First-principles data

At the DFT (r2SCAN) level, 193Ir Mössbauer spectroscopy of LaHf2Ir2 (space group No. 139) shows an Ir Mössbauer isomer shift with respect to iridium metal of 2.56 mm/s.
At the DFT (r2SCAN) level, 193Ir Mössbauer spectroscopy of TaRhIrPt (space group No. 47) shows an Ir Mössbauer isomer shift with respect to iridium metal of 0.35 mm/s.
According to DFT (r2SCAN), the 193Ir Mössbauer spectrum of La2RhIrIn4 (space group Amm2) has an Ir Mössbauer isomer shift with respect to iridium metal of 0.27 mm/s.
According to DFT (r2SCAN), the 193Ir Mössbauer spectrum of Hf6Fe5Ir (space group Cmmm) has an Ir Mössbauer isomer shift with respect to iridium metal of 2.04 mm/s.